rocksalt-structured Al₀.₇₅Sc₀.₂₅N with 2.08% of its cation sites taken by Ca and 2.08% by Hf, no applied stress, one SQS realization with cell contents Al₃₄Sc₁₂HfCaN₄₈
functional: DFT (PBEsol)
remark: the same calculation in r2SCAN+rVV10 missed its lab check
energy relative to the wurtzite phase: 80.2 meV per formula unit

rocksalt-structured AlN with 12.5% of its cation sites taken by Ca and 12.5% by Ti, no applied stress, one SQS realization with cell contents Al₃₆Ca₆Ti₆N₄₈
functional: r2SCAN meta-GGA
remark: the same calculation in r2SCAN+rVV10 missed its lab check
energy relative to the wurtzite phase: 292.0 meV per formula unit

cubic (B1) AlN with 8.33% cation-site Ca and 8.33% anion-site O substitution, no applied stress, one SQS realization with cell contents Al₄₄Ca₄N₄₄O₄
functional: r2SCAN meta-GGA
remark: the same calculation in r2SCAN+rVV10 missed its lab check
energy relative to the wurtzite phase: 351.7 meV per formula unit

rocksalt-structured GaN with 12.5% of its cation sites taken by Zn and 12.5% by Hf, no applied stress, one SQS realization with cell contents Ga₃₆Zn₆Hf₆N₄₈
functional: r2SCAN meta-GGA
remark: the same calculation in r2SCAN+rVV10 missed its lab check
energy relative to the wurtzite phase: 647.0 meV per formula unit

planar-constrained hexagonal h-AlN with 25% of the cations replaced by Yb, no applied stress, one SQS realization with cell contents Al₃₆Yb₁₂N₄₈
functional: r2SCAN meta-GGA
remark: not checked against measurements
energy relative to the wurtzite phase: 213.3 meV per formula unit

zinc blende AlN, under no external stress
functional: r²SCAN+rVV10
remark: not checked against measurements
energy relative to the wurtzite phase: 47.9 meV per formula unit

layered hexagonal (held flat) ZnO with Mg on 25% of the cation sites, with the dopants confined to every second basal plane, stress-free, Zn36Mg12O48 cell
functional: HSE06 on r²SCAN+rVV10 geometries
remark: not checked against measurements
energy relative to the wurtzite phase: 84.5 meV per formula unit

zinc-blende-type Al₀.₇₅Sc₀.₂₅N alloyed with Y at a cation fraction of 16.7%, no applied stress, one SQS realization with cell contents Al₂₈Sc₁₂Y₈N₄₈
functional: r2SCAN meta-GGA
remark: not checked against measurements
energy relative to the wurtzite phase: 125.7 meV per formula unit

rocksalt-structured AlN with 8.33% of its cation sites taken by Zn and 8.33% by Hf, no applied stress, one SQS realization with cell contents Al₄₀Zn₄Hf₄N₄₈
functional: DFT (PBEsol)
remark: the same calculation in r2SCAN+rVV10 missed its lab check
energy relative to the wurtzite phase: 202.5 meV per formula unit

rs-Al₀.₈₃Sc₀.₁₇N with 2.08 cation% Gd, no applied stress, one SQS realization with cell contents Al₃₉Sc₈GdN₄₈
functional: HSE06 on r²SCAN+rVV10 geometries
remark: the same calculation in r2SCAN+rVV10 missed its lab check
energy relative to the wurtzite phase: 236.7 meV per formula unit

layered hexagonal (held flat) AlN with Zn on 16.7% of the cation sites and Hf on 16.7% of the cation sites, stress-free, one quasi-random Al32Zn8Hf8N48 cell
functional: DFT-LDA
remark: not checked against measurements
energy relative to the wurtzite phase: 128.9 meV per formula unit

rocksalt-structured AlN with 33.3% of its cation sites taken by Ca and 16.7% by Ta, no applied stress, one SQS realization with cell contents Al₂₄Ca₁₆Ta₈N₄₈
functional: r2SCAN meta-GGA
remark: the same calculation in r2SCAN+rVV10 missed its lab check
energy relative to the wurtzite phase: 88.1 meV per formula unit

zinc blende ZnO with Mg on 66.7% of the cation sites, stress-free, one quasi-random Mg32Zn16O48 cell
functional: r²SCAN+rVV10
remark: not checked against measurements
energy relative to the wurtzite phase: 46.3 meV per formula unit

zinc blende ZnO with Ca on 33.3% of the cation sites, stress-free, one quasi-random Zn32Ca16O48 cell
functional: r²SCAN+rVV10
remark: not checked against measurements
energy relative to the wurtzite phase: 44.5 meV per formula unit

zinc-blende-type Al₀.₇₅Sc₀.₂₅N alloyed with Gd at a cation fraction of 2.08%, no applied stress, one SQS realization with cell contents Al₃₅Sc₁₂GdN₄₈
functional: r²SCAN+rVV10
remark: not checked against measurements
energy relative to the wurtzite phase: 107.8 meV per formula unit

planar-constrained hexagonal h-GaN with 8.33% of the cations replaced by Zn and 4.17% by Nb, no applied stress, one SQS realization with cell contents Ga₄₂Zn₄Nb₂N₄₈
functional: r²SCAN+rVV10
remark: not checked against measurements
energy relative to the wurtzite phase: 413.0 meV per formula unit

zinc blende GaN with Mg on 25% of the cation sites and Nb on 12.5% of the cation sites, stress-free, one quasi-random Ga30Mg12Nb6N48 cell
functional: r²SCAN+rVV10
remark: not checked against measurements
energy relative to the wurtzite phase: 59.6 meV per formula unit

planar-constrained hexagonal h-AlN with 33.3% of the cations replaced by Y, no applied stress, one SQS realization with cell contents Al₃₂Y₁₆N₄₈
functional: r²SCAN+rVV10
remark: not checked against measurements
energy relative to the wurtzite phase: 207.8 meV per formula unit

Mg-doped rocksalt Al₀.₇₅Sc₀.₂₅N with 12.5% cation substitution and charge-compensating vacancies on 4.17% of the nitrogen sites, no applied stress, one SQS realization with cell contents Al₃₀Sc₁₂Mg₆N₄₆
functional: HSE06 on r²SCAN+rVV10 geometries
remark: the same calculation in r2SCAN+rVV10 missed its lab check
energy relative to the wurtzite phase: 58.4 meV per formula unit

zinc blende AlN with Gd on 33.3% of the cation sites, stress-free, one quasi-random Al32Gd16N48 cell
functional: DFT (PBEsol)
remark: not checked against measurements
energy relative to the wurtzite phase: 81.7 meV per formula unit

zinc blende AlN doped with Hf on 6.25% of cation sites, charge-compensated by cation vacancies on 2.08% of cation sites, no applied stress, one SQS realization with cell contents Al₄₄Hf₃N₄₈
functional: DFT (PBEsol)
remark: not checked against measurements
energy relative to the wurtzite phase: 58.3 meV per formula unit

zinc blende AlN co-doped with 4.17% Zn and 4.17% Si on the cation sites, no applied stress, one SQS realization with cell contents Al₄₄Zn₂Si₂N₄₈
functional: DFT (PBEsol)
remark: not checked against measurements
energy relative to the wurtzite phase: 45.9 meV per formula unit

rock salt AlN with Cr on 25% of the cation sites, stress-free, one quasi-random Al36Cr12N48 cell
functional: r²SCAN+rVV10
remark: this method missed its lab check; a structure has almost no gap, so the k-mesh may be too coarse; an electronic state is unsure
energy relative to the wurtzite phase: -68.5 meV per formula unit

planar-constrained hexagonal h-AlN with 25% of the cations replaced by Nd, no applied stress, one SQS realization with cell contents Al₃₆Nd₁₂N₄₈
functional: DFT-LDA
remark: not checked against measurements
energy relative to the wurtzite phase: 266.5 meV per formula unit

rock salt Al0.75Sc0.25N with compensating vacancies on 4.17% of the cation sites and compensating vacancies on 4.17% of the N sites, no applied stress, one SQS realization with cell contents Al₃₄Sc₁₂N₄₆
functional: r2SCAN meta-GGA
remark: the same calculation in r2SCAN+rVV10 missed its lab check
energy relative to the wurtzite phase: 131.9 meV per formula unit

layered hexagonal (held flat) Ga0.75Sc0.25N with Al on 16.7% of the cation sites, stress-free, one quasi-random Ga28Sc12Al8N48 cell
functional: DFT-LDA
remark: not checked against measurements
energy relative to the wurtzite phase: 214.3 meV per formula unit

rock salt AlN with Mg on 12.5% of the cation sites and Ti on 12.5% of the cation sites, stress-free, one quasi-random Al36Mg6Ti6N48 cell
functional: r²SCAN+rVV10
remark: this method missed its lab check
energy relative to the wurtzite phase: 132.6 meV per formula unit

zinc-blende-type AlN alloyed with Sc at a cation fraction of 25%, no applied stress, one SQS realization with cell contents Al₃₆Sc₁₂N₄₈
functional: DFT-LDA
remark: not checked against measurements
energy relative to the wurtzite phase: 96.5 meV per formula unit

zinc-blende-type Al₀.₈₃Sc₀.₁₇N alloyed with In at a cation fraction of 16.7%, no applied stress, one SQS realization with cell contents Al₃₂Sc₈In₈N₄₈
functional: r2SCAN meta-GGA
remark: not checked against measurements
energy relative to the wurtzite phase: 61.2 meV per formula unit

zinc-blende-type GaN alloyed with La at a cation fraction of 4.17%, no applied stress, one SQS realization with cell contents Ga₄₆La₂N₄₈
functional: HSE06 on r²SCAN+rVV10 geometries
remark: not checked against measurements
energy relative to the wurtzite phase: 24.7 meV per formula unit

planar-constrained hexagonal h-Al₀.₈₃Sc₀.₁₇N with 33.3% of the cations replaced by Ga, no applied stress, one SQS realization with cell contents Al₂₄Ga₁₆Sc₈N₄₈
functional: r²SCAN+rVV10
remark: not checked against measurements
energy relative to the wurtzite phase: 249.2 meV per formula unit

zb-Al₀.₇₅Sc₀.₂₅N with 18.8% of the cations replaced by Zn and 6.25% of the N sites left vacant for charge compensation, no applied stress, one SQS realization with cell contents Al₂₇Sc₁₂Zn₉N₄₅
functional: DFT (PBEsol)
remark: not checked against measurements
energy relative to the wurtzite phase: 86.2 meV per formula unit